[RPBE on rescaled rev-vdW-DF2 geometries] Zn-substituted C54-TiSi2(131) (one Ti site, 2.8 Å below the Si/Ti-terminated surface), shortest axis a, longest axis c (remark: the same calculation in rev-vdW-DF2 missed its lab check on pure metals): Zn-for-Ti substitution energy vs. solid zinc and titanium = 3.21 eV, energy change on moving the impurity to this site from an equivalent site 4.6 Å below the surface = 0.20 eV
[RPBE on rescaled rev-vdW-DF2 geometries] Mo(111) slab with a single Zr-for-Mo substitution at 5.2 Å depth (remark: the same calculation in rev-vdW-DF2 missed its lab check on pure metals): Zr-for-Mo substitution energy vs. solid zirconium and molybdenum = 0.12 eV
[r²SCAN+rVV10 on rescaled rev-vdW-DF2 geometries] (0001) face of titanium with one silver atom incorporated substitutionally in its first atomic layer (remark: the same calculation in rev-vdW-DF2 missed its lab check on pure metals; magnetic, but relaxed without spin): Ag-for-Ti substitution energy vs. solid silver and titanium = -0.57 eV, energy change on moving the impurity to this site from an equivalent site 4.5 Å below the surface = -0.83 eV
[rev-vdW-DF2] Ni substituted for one Ti atom 4.2 Å below the TiN(100) surface (remark: this method missed its lab check on pure metals): substitution energy relative to bulk Ti and ferromagnetic bulk Ni = 4.53 eV
[rev-vdW-DF2] Mg substituting for one Al atom in the outermost atomic layer of Al-terminated NiAl(100) (remark: this method missed its lab check on pure metals; the clean slab may be magnetic): Mg-for-Al substitution energy vs. solid magnesium and aluminum = -0.31 eV
[RPBE on rescaled rev-vdW-DF2 geometries] W in place of one Ru atom 0.3 Å below the Ru(10-11) surface (remark: the same calculation in rev-vdW-DF2 missed its lab check on pure metals): W-for-Ru substitution energy vs. solid tungsten and ruthenium = 0.09 eV, energy change on moving the impurity to this site from an equivalent site 4.4 Å below the surface = 0.34 eV
[PBEsol on r²SCAN geometries] Hf on Ru's site in amorphous Ru37Ta37N26, mean over sites (remark: not checked against measurements; a learned potential made the glass; only 2 sites gave a value): energy of substitution with Hf and Ru chemical potentials taken from the bulk elements = -0.44 eV
[BEEF-vdW on rescaled rev-vdW-DF2 geometries] Sn in place of one Mo atom 4.6 Å below the Si-terminated hexagonal MoSi2(10-11) surface (remark: the same calculation in rev-vdW-DF2 missed its lab check on pure metals): energy to substitute tin for molybdenum, with solid α-tin and solid molybdenum as reservoirs = 5.40 eV
[RPBE on rescaled rev-vdW-DF2 geometries] H in place of one Ni atom in the top plane of the ferromagnetic Ni(100) surface, H sits at the side of the vacancy, whose formation is included (remark: the same calculation in rev-vdW-DF2 missed its lab check on pure metals): ΔE_sub for H replacing Ni, gas-phase ½ H2 and ferromagnetic solid Ni references = 0.21 eV, energy change on moving the impurity to this site from an equivalent site 5.2 Å below the surface = -1.14 eV
[RPBE on r²SCAN geometries] substitutional Pd on the W site in amorphous Ru46W28N26, mean across local environments, one per site (remark: not checked against measurements; a learned potential made the glass; only 2 sites gave a value): energy of substitution with Pd and W chemical potentials taken from the bulk elements = 1.27 eV
[rev-vdW-DF2] single Pd-for-Ir substitution 3.5 Å under the terminating Si plane of IrSi(011), c > a > b cell setting (remark: this method missed its lab check on pure metals): Pd-for-Ir substitution energy vs. solid palladium and iridium = -0.16 eV
[RPBE on rescaled rev-vdW-DF2 geometries] Pt in place of one N atom 0.8 Å below the N-terminated ε-TaN(10-11) surface, Pt relaxes off the site (remark: the same calculation in rev-vdW-DF2 missed its lab check on pure metals): E_f(Pt_N) with μ_Pt from bulk Pt and μ_N = E(NH3, g) − 3/2 E(H2) = 0.44 eV, energy change on moving the impurity to this site from an equivalent site 4.8 Å below the surface = -5.59 eV
[RPBE on rescaled rev-vdW-DF2 geometries] substitutional Ir at the Ti site 1.1 Å below the Si/Ti-terminated Ti5Si3(0001) surface (remark: the same calculation in rev-vdW-DF2 missed its lab check on pure metals): Ir-for-Ti substitution energy vs. solid iridium and titanium = -0.39 eV, energy change on moving the impurity to this site from an equivalent site 3.8 Å below the surface = -0.14 eV
[BEEF-vdW on rescaled rev-vdW-DF2 geometries] Hf substituting for one Si atom at a depth of 3.4 Å in Si/Ti-terminated TiSi(210), axes b < c < a (remark: the same calculation in rev-vdW-DF2 missed its lab check on pure metals): Hf-for-Si substitution energy vs. solid hafnium and silicon = 3.71 eV, energy change on moving the impurity to this site from an equivalent site 5.0 Å below the surface = 0.22 eV